Simulation summary

Calculations on an O vacancy near the interface of amorphous SiO2 on β-Ga2O3(-201) (1.0 Å into the β-Ga2O3 from interface 1, at a site bonded to 3 Ga + 1 Si) with HSE (remark: one site in one model; shallow levels aren't counted) yield an equilibrium charge state for EF at EV of β-Ga2O3 of 2 e and a stable defect charge with Fermi energy at the conduction band bottom of β-Ga2O3 of 0.00 e.